Calculated properties

Within DFT (PBEsol), a (112̄0) slab of SrTiF₆ (space group R3̄m, rhombohedral) (slab thickness = 10.7 Å) is found to have a calculated electronic band gap of 4.24 eV.

Ba₃Ag₂ (space group R3̄, rhombohedral) was studied in r2SCAN+SOC, where its density of states within about 0.4 eV of the Fermi energy equals 0.992 states/eV per atom.

Within r2SCAN+D3(BJ)-ATM, a (112̄0) slab of RbTlS (space group P3m1, trigonal) (slab thickness = 6.4 Å) is found to have an ionization potential (IP) of 3.98 eV.

Within DFT (PBEsol), Pt-site Ca in fct CoPt (1 out of 16) is found to have a density of states within about 0.4 eV of the Fermi energy of 1.185 states/eV per atom, a spin polarization near the Fermi level of -57.44 %, a M_tot per cell of 34.55 Bohr magnetons and a largest atomic spin magnetic moment of 1.854 Bohr magnetons.

Within mBEEF, MgLa2Zn (space group P4/mmm) is found to have a density of states within about 0.2 eV of the Fermi energy of 0.921 states/eV per atom and an average electron speed at the Fermi level of 3.106 10⁵ m/s.

Bi-site Pb (site 2 of 2) in a sheet of SnGeBi₄Te₈ (1 out of 8) was studied in r2SCAN meta-GGA, where its work function φ equals 5.28 eV.

Neutral interstitial Ir in Y₄Ir₄Ga (space group C2/m, monoclinic) (pure-element reservoirs, 27-atom supercell) was studied in r2SCAN meta-GGA, where its formation energy E_f equals 1.36 eV.

Within rVV10, an atomically thin sheet of MgMn₂Cl₆ (space group C2/m, monoclinic) (layer count 2) (remark: not the ground state) is found to have a calculated electronic band gap of 1.71 eV.

Ge-site Ga in Ca₂PtGe₃ (space group P6/mmm, hexagonal) (1 out of 12) was studied in DFT (PBEsol), where its density of states within about 0.4 eV of the Fermi energy equals 0.329 states/eV per atom.

MgHg₂ZnS₄ (space group R3m, rhombohedral) was studied in HSE06 hybrid DFT, where its calculated smallest direct gap equals 1.547 eV.

Within HSE06 hybrid DFT, InGaAl8N10 (space group P4/m) is found to have a ρ of 5.100 g/cm³, a mean nearest-neighbor separation of 2.000 Å, a cell parameter a of 6.519 Å, a length of lattice vector c of 4.140 Å, an average bond length from Ga to its 6 closest atoms of 2.093 Å and an average bond length from In to its 6 closest atoms of 2.152 Å.

Neutral interstitial Pt in MgPt₂Ga (space group P6₃/mmc, hexagonal) (32-atom simulation cell) was studied in OFR2, where its density of states within about 0.4 eV of the Fermi energy equals 0.362 states/eV per atom.

Within DFT (PBEsol), LaMn₂B₂ (space group Fmmm, orthorhombic) is found to have a V/N of 13.8 Å3/atom.

Pd₅Au₄Bi (space group P4/mmm, tetragonal) was studied in SevenNet-l3i5 (machine-learned potential), where its formation energy per atom equals -0.10 eV/atom.

Within PET-MAD-S 1.6 (machine-learned potential), In substituting for Sn in Ca6Sn2NS (space group Fm-3m) (1 in 8) is found to have a substitution energy E_sub of 0.87 eV.

Zr₄Ag₃AuZn₈ (space group Imm2, orthorhombic) was studied in PET-OMAD-S (machine-learned potential), where its G_VRH equals 44.94 GPa, its Young's modulus (Voigt–Reuss–Hill average) equals 119.0 GPa, its maximum phonon frequency at Γ (simulation cell) equals 217.2 cm^-1, its ZrAuZn₂–ZrAgZn₂ mixing energy (Cmcm endmembers as reference) equals 0.484 meV atom⁻¹, its Poisson's ratio ν_H in the Hill approximation equals 0.324 and its polycrystalline longitudinal sound velocity equals 4.409 km s⁻¹.